Relaxed structures from a DFT study of interstitial O near the interface of amorphous HfO2 on amorphous InGaZnO4

They can include metastable forms and reference structures, such as a clean host or a free molecule. Learned potentials proposed many of the starting structures, and made any amorphous part.

A periodic cell (Ga20Hf40In20O161Zn20, charge -1, net moment 1 μB), relaxed in HSE06:
261
Lattice="11 0 0 0 11 0 0 0 26.3517" pbc="T T T"
O 7.845 0.874 0.086
O 6.042 8.355 0.135
O 4.312 5.72 0.345
In 1.705 9.291 0.255
O 5.159 0.045 0.481
O 3.444 8.273 0.631
In 9.468 2.056 0.879
Ga 1.034 4.213 0.874
Zn 5.27 1.987 1.033
O 10.805 5.604 1.085
O 0.188 8.004 1.073
Zn 6.962 7.392 1.619
O 7.646 9.665 1.594
O 7.017 5.315 1.683
Ga 8.928 5.374 1.679
In 4.846 9.508 1.821
In 9.714 9.452 1.837
O 0.758 10.295 1.88
In 1.933 1.004 1.989
Zn 7.28 0.494 2.134
O 0.9 2.815 2.164
O 2.031 5.249 2.163
In 3.671 6.539 2.18
O 8.826 7.235 2.208
O 3.717 2.09 2.278
O 6.672 2.345 2.389
Ga 0.677 6.698 2.438
O 9.293 3.715 2.503
O 9.243 0.901 2.69
O 5.338 7.683 2.785
O 3.234 10.392 2.854
Zn 6.212 4.125 2.99
O 2.023 7.809 3.014
Zn 2.991 3.674 3.075
O 5.878 10.749 3.441
O 4.554 4.838 3.591
Ga 1.66 9.553 3.56
Zn 4.294 0.849 3.747
Zn 8.265 2.488 3.798
In 0.115 3.964 3.822
O 10.702 6.02 3.868
O 10.233 9.226 3.895
O 1.227 0.536 4.127
In 9.145 7.42 4.444
In 10.195 0.293 4.568
O 7.621 5.905 4.581
In 5.785 7.068 4.735
O 1.991 3.879 4.758
Ga 6.884 10.26 4.88
O 3.677 6.811 5.011
O 7.289 8.522 4.959
O 10.162 2.677 5.144
O 6.857 3.184 5.064
O 8.214 0.548 5.27
O 3.785 1.602 5.436
O 2.028 9.361 5.431
In 3.606 4.821 5.622
Ga 7.246 4.745 5.938
Zn 5.486 2.09 6.045
In 2.018 0.582 6.087
Ga 2.994 7.997 6.181
O 6.02 0.011 6.356
O 5.62 5.528 6.383
O 9.867 7.488 6.472
O 10.958 10.719 6.497
Zn 0.347 8.756 6.721
O 4.731 8.45 6.785
Ga 10.644 3.034 6.893
Ga 7.763 0.931 7.08
O 8.316 4.876 7.441
O 1.794 7.422 7.432
O 0.049 4.735 7.461
Ga 4.871 10.128 7.493
O 1 1.906 7.588
O 3.251 4.503 7.645
Ga 9.752 6.078 7.582
O 9.212 2.147 7.744
O 6.493 2.201 7.717
Zn 5.56 6.939 7.738
O 3.127 10.691 7.702
Zn 1.706 5.607 8.128
O 8.463 10.594 8.135
In 10.409 0.382 8.429
O 7.183 7.285 8.716
O 0.581 9.54 8.848
In 7.835 3.421 8.929
Zn 2.049 2.281 9.134
O 5.729 10.399 9.074
Ga 4.207 4.538 9.29
O 4.523 6.429 9.3
O 10.249 6.662 9.334
In 7.558 9.19 9.287
Ga 2.356 9.992 9.255
Zn 5.53 1.398 9.445
O 3.954 2.684 9.554
O 6.118 4.473 10.034
O 3.624 8.902 9.995
Ga 10.891 8.324 10.059
O 2.389 5.427 10.158
O 2.168 0.477 10.271
O 7.203 1.953 10.302
O 10.111 0.926 10.393
O 9 3.963 10.631
In 6.34 6.595 10.559
Ga 3.155 7.152 10.559
O 9.277 9.02 10.619
Ga 9.618 5.69 10.781
O 1.389 2.771 10.935
O 1.38 7.926 11.08
O 6.481 8.786 11.103
Ga 4.916 9.871 11.057
O 5.06 0.693 11.302
In 8.364 0.689 11.387
Zn 0.664 0.658 11.546
In 3.401 1.855 11.553
O 8.183 6.442 11.618
Zn 6.798 3.384 11.694
Ga 1.707 4.419 11.654
O 10.979 5.216 11.923
O 4.558 6.757 11.9
O 3.516 3.928 12.146
In 9.852 3.289 12.51
In 8.59 8.471 12.555
O 0.31 10.012 12.585
O 4.21 9.451 12.729
O 7.951 2.206 12.909
Ga 4.481 5.229 12.89
Ga 1.053 8.379 12.955
O 8.16 10.545 13.05
O 10.812 1.629 13.195
O 6.21 4.557 13.179
O 2.686 1.075 13.332
O 10.394 7.528 13.371
Zn 5.498 8.249 13.383
O 1.997 6.75 13.45
O 1.207 3.98 13.588
Zn 7.771 5.837 13.733
O 7.205 7.649 13.792
O 9.384 4.659 14.032
Zn 10.295 10.794 13.961
Hf 0.227 5.771 14.139
Zn 3.326 10.37 14.133
Hf 1.475 2.182 14.461
Hf 7.478 1.047 14.662
O 4.255 5.548 14.711
O 1.877 8.921 14.729
O 5.701 2.337 15.094
Hf 2.998 7.186 15.237
O 4.704 8.267 15.226
Hf 5.687 4.299 15.398
O 9.032 10.991 15.432
O 0.724 0.401 15.528
O 8.483 2.444 15.749
O 6.107 10.945 15.702
O 7.334 5.303 15.757
O 1.651 5.715 15.818
O 2.914 2.68 15.855
O 0.148 2.884 15.911
O 10.213 6.069 15.939
O 3.435 10.783 16.054
Hf 9.2 4.345 16.26
Hf 4.554 1.353 16.549
Hf 10.077 1.267 16.616
O 7.58 8.454 16.642
Hf 5.792 9.139 16.677
Hf 1.359 9.801 16.678
O 10.868 8.345 17.045
O 2.451 7.904 17.114
O 5.392 4.285 17.332
Hf 0.638 6.484 17.436
Hf 1.774 3.397 17.486
O 10.864 4.339 17.69
O 5.157 7.452 17.806
O 10.478 10.663 17.818
Hf 9.044 8.938 17.907
O 8.29 4.634 18.027
O 5.876 1.512 18.079
Hf 6.646 6.064 18.096
O 9.347 2.045 18.333
O 3.488 2.319 18.281
O 2.288 10.298 18.329
O 1.056 1.935 18.548
O 2.096 5.202 18.546
O 5.119 9.937 18.512
O 7.984 10.522 18.574
O 8.111 7.3 18.883
Hf 3.526 8.543 18.991
Hf 5.265 3.247 19.219
O 10.59 6.155 19.225
Hf 9.77 3.862 19.372
O 5.747 5.353 19.635
O 1.631 7.809 19.631
Hf 6.284 0.216 19.742
Hf 9.623 0.489 19.66
Hf 2.553 0.886 19.668
O 9.949 8.92 19.864
O 6.912 2.75 20.247
O 4.609 1.32 20.389
Hf 1.319 5.798 20.374
O 0.504 0.202 20.56
Hf 9.245 6.994 20.576
O 4.205 7.601 20.606
O 2.987 9.956 20.588
O 0.446 4.03 20.706
O 8.737 4.988 20.694
O 9.701 2.251 20.786
O 4.117 3.837 20.789
O 8.058 0.2 20.943
Hf 0.776 9.164 21.007
O 2.269 1.988 21.395
O 5.957 9.896 21.4
Hf 4.559 5.732 21.562
O 0.071 7.053 21.675
O 7.834 7.817 21.72
Hf 0.379 2.23 21.925
Hf 7.625 3.68 21.918
O 2.46 5.943 21.986
O 6.393 5.27 22.148
Hf 4.141 9.232 22.246
Hf 4.15 2.342 22.335
O 10.069 9.627 22.432
Hf 7.873 9.754 22.366
O 2.036 8.683 22.541
O 4.05 0.221 22.832
O 6.207 2.488 22.946
O 4.987 7.363 23.041
O 4.117 4.283 23.217
O 8.827 2.7 23.313
O 8.516 5.22 23.302
O 0.616 0.754 23.449
Hf 7.132 6.742 23.418
Hf 1.446 6.977 23.464
O 0.436 3.33 23.605
O 8.488 0.001 24.008
O 7.04 8.799 24.042
O 8.977 7.532 24.12
O 3.26 2.078 24.287
Hf 10.401 10.32 24.339
Hf 7.386 1.821 24.538
Hf 9.702 4.236 24.543
O 3.925 9.254 24.472
O 6.095 0.252 24.575
O 0.02 5.954 24.552
O 2.895 6.363 24.663
O 0.636 8.621 24.849
Hf 4.114 0.211 24.877
O 6.003 5.933 24.907
Hf 1.203 1.967 25.045
Hf 3.95 4.314 25.189
Hf 4.558 7.408 25.296
O 8.236 3.284 25.721
O 5.494 3.101 25.798
Hf 7.251 9.944 25.821
O 10.74 0.715 25.864
Hf 10.102 7.198 25.863
O 9.277 9.232 25.948
O 2.363 0.361 26.13
O 10.811 3.237 26.095
O 2.294 3.577 26.052
O 8.765 5.708 26.071
Zn 6.814 4.683 26.197

A periodic cell (Ga20Hf40In20O161Zn20, charge -1, net moment 1 μB), relaxed in HSE06:
261
Lattice="11 0 0 0 11 0 0 0 26.3517" pbc="T T T"
O 7.852 0.816 0.065
O 5.955 8.403 0.112
In 1.67 9.326 0.245
O 4.223 5.767 0.402
O 5.077 0.102 0.511
O 3.378 8.294 0.666
In 9.475 2.056 0.844
Ga 1.052 4.241 0.879
Zn 5.246 2.011 1.048
O 10.838 5.66 1.075
O 0.152 8.064 1.12
O 7.655 9.608 1.548
O 7.008 5.308 1.648
Zn 6.955 7.405 1.557
Ga 8.921 5.351 1.728
In 4.828 9.518 1.802
In 9.723 9.556 1.836
O 0.772 10.334 1.889
In 1.956 1.028 1.981
Zn 7.262 0.476 2.054
O 8.822 7.206 2.148
O 0.905 2.827 2.16
O 2.002 5.252 2.227
O 3.723 2.11 2.317
In 3.641 6.555 2.252
O 6.694 2.348 2.377
O 9.303 3.693 2.507
Ga 0.655 6.73 2.461
O 9.249 0.845 2.637
O 5.343 7.695 2.77
O 3.242 10.402 2.876
Zn 6.197 4.128 2.962
Zn 2.982 3.682 3.104
O 1.998 7.824 3.056
O 5.9 10.759 3.407
O 4.557 4.841 3.603
Ga 1.663 9.582 3.568
Zn 4.309 0.846 3.757
Zn 8.238 2.465 3.782
In 0.129 3.966 3.825
O 10.662 6.015 3.859
O 10.216 9.243 3.891
O 1.23 0.551 4.135
In 9.138 7.441 4.426
In 10.2 0.314 4.569
O 7.622 5.917 4.56
In 5.795 7.086 4.721
O 1.989 3.886 4.793
O 7.297 8.54 4.948
Ga 6.894 10.279 4.854
O 3.681 6.823 4.988
O 10.173 2.67 5.138
O 6.852 3.196 5.058
O 8.212 0.581 5.245
O 3.792 1.6 5.442
O 2.027 9.376 5.441
In 3.619 4.835 5.629
Ga 7.249 4.758 5.921
Zn 5.487 2.106 6.043
In 2.02 0.591 6.093
Ga 2.995 8.003 6.168
O 6.029 0.015 6.338
O 5.627 5.55 6.37
O 9.868 7.492 6.461
O 10.953 10.724 6.495
Zn 0.347 8.76 6.715
O 4.732 8.455 6.773
Ga 10.649 3.035 6.888
Ga 7.764 0.938 7.068
O 8.317 4.881 7.428
O 1.799 7.416 7.417
O 0.05 4.736 7.456
Ga 4.878 10.136 7.478
O 1.001 1.908 7.591
O 3.263 4.508 7.646
Ga 9.754 6.082 7.57
O 6.493 2.203 7.713
O 9.212 2.151 7.737
Zn 5.558 6.949 7.736
O 3.135 10.7 7.704
Zn 1.709 5.604 8.12
O 8.462 10.596 8.118
In 10.407 0.383 8.426
O 7.185 7.286 8.709
O 0.587 9.538 8.841
In 7.834 3.425 8.919
Zn 2.048 2.28 9.137
O 5.733 10.4 9.062
Ga 4.207 4.54 9.294
O 4.525 6.434 9.299
O 10.251 6.66 9.327
In 7.559 9.192 9.276
Ga 2.361 9.993 9.25
Zn 5.528 1.397 9.439
O 3.953 2.684 9.557
O 6.117 4.474 10.03
O 3.623 8.902 9.997
Ga 10.893 8.322 10.052
O 2.395 5.422 10.156
O 2.167 0.475 10.271
O 7.202 1.955 10.293
O 10.108 0.922 10.39
O 8.999 3.961 10.624
In 6.342 6.596 10.554
Ga 3.156 7.151 10.558
O 9.277 9.017 10.609
Ga 9.62 5.687 10.774
O 1.386 2.767 10.937
O 1.379 7.918 11.076
O 6.481 8.784 11.095
Ga 4.917 9.868 11.057
O 5.061 0.69 11.297
In 8.357 0.686 11.378
Zn 0.662 0.65 11.544
In 3.401 1.85 11.554
O 8.184 6.439 11.612
Zn 6.801 3.383 11.688
Ga 1.707 4.415 11.654
O 10.979 5.21 11.919
O 4.559 6.753 11.901
O 3.513 3.922 12.149
In 9.853 3.28 12.503
In 8.588 8.464 12.545
O 0.306 9.999 12.576
O 4.214 9.448 12.73
O 7.949 2.199 12.901
Ga 4.483 5.224 12.889
Ga 1.049 8.366 12.951
O 8.147 10.537 13.037
O 10.809 1.618 13.193
O 6.21 4.548 13.177
O 2.683 1.067 13.331
O 1.994 6.736 13.444
O 10.39 7.519 13.37
Zn 5.496 8.239 13.379
O 1.2 3.968 13.587
Zn 7.77 5.829 13.737
O 7.206 7.643 13.789
O 9.382 4.646 14.029
Zn 10.294 10.782 13.952
Hf 0.221 5.759 14.137
Zn 3.32 10.361 14.132
Hf 1.471 2.171 14.462
Hf 7.469 1.032 14.649
O 4.254 5.535 14.711
O 1.872 8.908 14.725
O 5.692 2.317 15.092
Hf 2.992 7.171 15.232
O 4.702 8.25 15.223
Hf 5.683 4.282 15.397
O 9.021 10.971 15.416
O 0.718 0.384 15.521
O 8.475 2.427 15.737
O 6.11 10.922 15.702
O 7.333 5.281 15.751
O 1.643 5.702 15.808
O 2.906 2.664 15.86
O 0.142 2.866 15.915
O 10.206 6.048 15.94
O 3.429 10.772 16.052
Hf 9.194 4.326 16.263
Hf 10.065 1.244 16.6
Hf 4.552 1.336 16.555
O 7.568 8.379 16.667
Hf 5.795 9.116 16.67
Hf 1.351 9.784 16.678
O 10.859 8.324 17.05
O 2.44 7.887 17.108
O 5.392 4.272 17.331
Hf 0.634 6.466 17.431
Hf 1.766 3.371 17.495
O 10.855 4.315 17.702
O 5.135 7.443 17.809
O 10.475 10.641 17.804
Hf 9.035 8.905 17.921
O 8.285 4.635 18.033
O 5.887 1.503 18.079
Hf 6.636 6.063 18.096
O 9.335 2.026 18.313
O 3.489 2.294 18.281
O 2.282 10.276 18.329
O 2.091 5.186 18.54
O 5.11 9.925 18.492
O 7.976 10.495 18.545
O 1.054 1.91 18.559
O 8.074 7.297 18.938
Hf 3.527 8.525 18.99
Hf 5.277 3.238 19.222
O 10.583 6.157 19.218
Hf 9.751 3.831 19.375
Hf 9.637 0.468 19.641
O 5.737 5.35 19.632
O 1.629 7.799 19.626
Hf 6.282 0.18 19.723
Hf 2.562 0.865 19.667
O 9.924 8.921 19.882
O 6.93 2.801 20.254
O 4.63 1.309 20.388
Hf 1.312 5.786 20.366
O 0.505 0.165 20.563
Hf 9.243 6.961 20.591
O 4.196 7.585 20.612
O 3.002 9.944 20.586
O 0.438 4.024 20.694
O 8.757 4.969 20.729
O 9.739 2.211 20.755
O 4.111 3.826 20.78
O 8.059 0.193 20.909
Hf 0.778 9.143 20.998
O 2.274 1.97 21.385
O 5.971 9.843 21.362
Hf 4.522 5.716 21.56
O 0.069 7.044 21.664
Hf 0.387 2.236 21.919
Hf 7.583 3.729 21.947
O 7.952 7.755 21.877
O 2.436 5.939 21.986
O 6.35 5.304 22.164
Hf 4.148 2.33 22.338
Hf 4.138 9.233 22.26
Hf 7.891 9.743 22.336
O 2.027 8.685 22.539
O 10.075 9.55 22.487
O 4.086 0.212 22.834
O 6.197 2.482 22.959
O 4.951 7.373 23.08
O 4.082 4.27 23.207
O 8.833 2.722 23.264
O 0.637 0.784 23.442
O 8.432 5.253 23.372
Hf 7.018 6.758 23.509
Hf 1.407 6.988 23.46
O 0.452 3.361 23.588
O 8.511 0.027 23.942
O 7.022 8.857 23.962
O 3.261 2.064 24.283
Hf 10.426 10.361 24.334
Hf 7.407 1.767 24.502
Hf 9.695 4.229 24.513
O 10.902 6.042 24.491
O 3.858 9.263 24.498
O 6.099 0.223 24.607
O 2.828 6.356 24.674
Hf 4.113 0.213 24.899
O 5.819 5.823 24.916
O 0.614 8.605 24.855
Hf 1.223 2.017 25.042
Hf 3.985 4.35 25.189
O 8.191 7.262 25.2
Hf 4.45 7.412 25.359
O 8.238 3.206 25.689
O 5.475 3.111 25.826
Hf 7.3 9.877 25.777
O 10.744 0.78 25.853
Hf 10.088 7.195 25.941
O 9.364 9.329 25.888
O 2.34 0.383 26.129
O 10.824 3.292 26.087
O 2.319 3.597 26.065
O 8.869 5.5 26.102
Zn 6.834 4.636 26.174

A periodic cell (Ga20Hf40In20O161Zn20, charge -2), relaxed in HSE06:
261
Lattice="11 0 0 0 11 0 0 0 26.3517" pbc="T T T"
O 5.926 8.401 0.009
O 7.869 0.802 0.102
In 1.591 9.173 0.199
O 4.232 5.712 0.341
O 4.793 0.164 0.57
O 3.35 8.228 0.646
In 9.537 2.072 0.936
Ga 1.103 4.105 0.98
O 0.105 7.717 0.969
Zn 5.154 2.023 1.054
O 7.608 9.503 1.427
O 6.999 5.37 1.603
Zn 6.97 7.474 1.597
O 10.78 5.179 1.748
Ga 8.9 5.346 1.742
In 4.8 9.502 1.757
O 0.735 10.153 1.841
In 1.921 0.903 1.937
In 9.683 9.401 1.865
Zn 7.247 0.425 1.984
O 0.707 2.606 2.101
O 2.116 5.155 2.197
In 3.622 6.543 2.177
O 3.616 2.088 2.325
O 8.799 7.196 2.349
O 6.509 2.28 2.466
O 9.188 0.733 2.634
O 9.049 3.59 2.603
Ga 0.588 6.648 2.565
O 5.304 7.677 2.735
Zn 6.22 4.142 2.896
O 3.211 10.334 2.89
O 1.955 7.767 3.006
Zn 3.032 3.661 3.176
O 5.901 10.702 3.365
O 4.616 4.861 3.649
Ga 1.62 9.512 3.574
Zn 4.306 0.817 3.713
Zn 8.079 2.365 3.837
In -0.001 3.982 3.756
O 10.208 9.205 3.921
O 1.195 0.463 4.089
O 10.747 6.076 4.156
In 10.164 0.303 4.538
In 9.103 7.399 4.523
O 7.572 5.842 4.61
In 5.739 6.976 4.673
O 1.924 3.876 4.763
Ga 6.842 10.229 4.856
O 3.632 6.808 5.02
O 7.213 8.481 4.96
O 10.193 2.639 5.139
O 8.166 0.548 5.238
O 6.823 3.109 5.198
O 3.751 1.559 5.413
O 1.968 9.329 5.452
In 3.529 4.831 5.656
Ga 7.185 4.71 5.987
In 1.972 0.57 6.06
Zn 5.416 2.061 6.096
Ga 2.949 7.983 6.208
O 5.985 10.996 6.336
O 5.56 5.508 6.428
O 10.92 10.745 6.483
O 9.771 7.543 6.572
Zn 0.297 8.767 6.721
O 4.668 8.455 6.809
Ga 10.646 3.053 6.869
Ga 7.738 0.944 7.054
O 0.001 4.74 7.52
O 8.265 4.886 7.489
O 1.745 7.419 7.458
Ga 4.824 10.136 7.487
O 0.983 1.919 7.589
Ga 9.704 6.087 7.622
O 9.189 2.169 7.726
O 3.186 4.492 7.677
Zn 5.541 6.971 7.728
O 3.083 10.714 7.699
O 6.467 2.165 7.776
O 8.44 10.619 8.129
Zn 1.656 5.624 8.198
In 10.384 0.419 8.421
O 7.153 7.334 8.716
O 0.526 9.571 8.838
In 7.852 3.398 8.967
Zn 2.045 2.349 9.105
O 5.699 10.393 9.062
Ga 4.281 4.536 9.232
O 4.495 6.419 9.297
In 7.537 9.232 9.31
Ga 2.3 10.023 9.252
O 10.191 6.687 9.382
Zn 5.567 1.398 9.464
O 3.966 2.71 9.528
O 3.581 8.91 9.945
O 6.135 4.487 10.008
Ga 10.828 8.365 10.06
O 2.277 5.536 10.194
O 2.144 0.517 10.268
O 10.101 0.971 10.394
O 7.223 1.953 10.389
In 6.334 6.618 10.54
Ga 3.115 7.19 10.558
O 8.926 3.992 10.731
O 9.236 9.085 10.674
Ga 9.56 5.719 10.834
O 1.401 2.842 10.921
Ga 4.869 9.894 11.001
O 1.324 8.047 11.083
O 6.435 8.82 11.117
O 5.034 0.702 11.265
In 8.415 0.696 11.475
Zn 0.652 0.758 11.546
In 3.41 1.911 11.498
O 8.14 6.509 11.649
Zn 6.893 3.417 11.736
Ga 1.674 4.496 11.672
O 4.558 6.785 11.878
O 10.915 5.256 11.989
O 3.495 3.973 12.131
In 8.607 8.523 12.647
O 0.268 10.138 12.627
In 9.866 3.391 12.66
O 4.131 9.448 12.656
Ga 4.506 5.248 12.854
Ga 1.019 8.491 12.947
O 8.093 2.233 12.991
O 6.187 4.524 13.205
Zn 5.494 8.281 13.244
O 8.179 10.589 13.168
O -0.001 1.79 13.261
O 2.879 1.181 13.35
O 1.942 6.853 13.402
O 10.386 7.624 13.476
O 1.257 4.134 13.624
Zn 7.629 5.852 13.83
O 7.167 7.686 13.811
O 9.332 4.813 14.144
Zn 3.405 10.444 14.095
Zn 10.518 10.962 14.142
Hf 0.204 5.867 14.238
Hf 1.688 2.336 14.433
O 4.213 5.633 14.643
O 1.899 9.064 14.675
Hf 7.736 1.092 14.783
Hf 3.016 7.317 15.109
O 4.751 8.354 15.13
O 6.016 2.353 15.237
Hf 5.4 4.221 15.498
O 9.28 0.155 15.601
O 0.895 0.608 15.559
O 6.294 10.94 15.738
O 8.846 2.574 15.767
O 3.437 2.886 15.793
O 1.687 5.922 15.783
O 7.072 5.317 15.873
O 3.523 10.878 16.003
O 0.79 3.047 16.064
O 10.291 6.007 16.162
Hf 8.997 4.483 16.393
O 7.685 8.366 16.502
Hf 4.813 1.274 16.591
Hf 5.905 9.1 16.558
Hf 1.433 9.95 16.636
Hf 10.399 1.598 16.925
O 10.978 8.442 16.88
O 2.566 8.002 17.032
O 5.213 4.283 17.443
Hf 2.154 3.318 17.502
Hf 0.838 6.717 17.456
O 10.305 3.69 17.754
O 5.17 7.516 17.763
Hf 9.116 8.893 17.759
O 10.62 10.694 17.813
O 6.135 1.564 18.131
Hf 6.567 6.069 18.091
O 7.994 4.551 18.164
O 3.66 2.134 18.284
O 5.116 10.018 18.29
O 2.381 10.251 18.316
O 1.193 1.839 18.404
O 9.123 1.665 18.514
O 2.02 5.108 18.468
O 7.985 10.283 18.538
O 8.097 7.288 18.818
Hf 3.615 8.538 18.929
O 10.602 6.185 19.029
Hf 5.489 3.216 19.288
Hf 9.329 3.502 19.499
O 1.683 7.732 19.451
Hf 6.34 0.052 19.628
Hf 9.701 0.191 19.74
Hf 2.656 0.785 19.664
O 5.704 5.386 19.66
O 10.009 8.924 19.782
O 7.262 3.032 20.291
Hf 1.169 5.628 20.287
O 4.848 1.313 20.411
O 0.693 0.077 20.493
Hf 9.248 6.948 20.466
O 3.134 9.907 20.549
O 0.319 3.896 20.592
O 4.211 7.537 20.558
O 4.239 3.743 20.78
O 7.998 0.142 20.887
O 9.813 1.936 20.884
O 8.872 5.007 20.885
Hf 0.902 9.062 20.894
O 5.966 9.701 21.135
O 2.375 1.955 21.332
Hf 4.489 5.692 21.508
O 0.096 7.045 21.523
O 8.035 7.757 21.839
Hf 0.482 2.21 21.895
O 2.378 5.808 21.863
O 6.343 5.4 22.143
Hf 7.593 3.858 22.157
Hf 4.284 9.183 22.273
Hf 7.842 9.727 22.293
Hf 4.231 2.272 22.35
O 2.109 8.6 22.436
O 10.068 9.673 22.379
O 4.199 0.167 22.833
O 6.234 2.5 22.998
O 4.795 7.244 23.06
O 4.096 4.234 23.199
O 0.718 0.768 23.404
O 8.807 2.769 23.427
Hf 1.46 6.923 23.351
Hf 6.936 6.887 23.456
O 0.455 3.357 23.559
O 8.317 5.303 23.566
O 6.467 9.019 23.612
O 8.429 10.908 23.975
O 3.284 2.025 24.277
O 10.87 6.087 24.314
Hf 10.439 10.426 24.261
O 3.764 9.215 24.504
Hf 9.716 4.282 24.601
O 2.785 6.264 24.646
Hf 7.369 1.805 24.673
O 0.602 8.639 24.701
O 6.067 0.257 24.784
O 8.245 7.894 24.776
Hf 4.059 0.156 24.926
O 5.897 5.911 24.923
Hf 1.209 2.038 25.024
Hf 3.966 4.29 25.176
Hf 4.412 7.378 25.328
Hf 9.985 7.385 25.612
Hf 7.387 9.743 25.617
O 10.63 0.941 25.713
O 5.525 3.099 25.805
O 8.246 3.298 25.834
O 9.554 9.501 26.017
O 2.197 0.301 26.068
O 10.875 3.393 26.076
O 2.37 3.494 26.118
Zn 6.835 4.697 26.146
O 9.094 5.686 26.2
